rhombohedral ordered SnS1.75Te0.25 (No. 160) | LDA | mean atomic volume 23.7 Å^3/atom
cubic In4ZnCdO8 (No. 216), at 20 gigapascals | optB88-vdW | mean atomic volume 12.3 Å^3/atom